First-principles data

With DFT (LDA), we obtain for the (010) Ag1 Bi1 Se3 Sr1 surface [P2$_{1}$/m, monoclinic] (t$_{film}$ = 4.2 Å) a calculated E$_{g}$ (direct) of 1.668 eV.
Calculations on the (001) Ag1 Rb1 S3 surface [C2/c, monoclinic] (t$_{film}$ = 7.0 Å) with HISS yield a calculated E$_{g}$ (direct) of 3.216 eV.